Simulation summary

HSE predicts that TaNb<sub>6</sub>Au (Pm-3) has a longitudinal sound velocity v<sub>l</sub> (polycrystalline) of 5.145 km s⁻¹, a polycrystalline shear wave velocity of 2.515 km s⁻¹ and an elastic-constant Debye temperature T<sub>D</sub> of 321.3 K.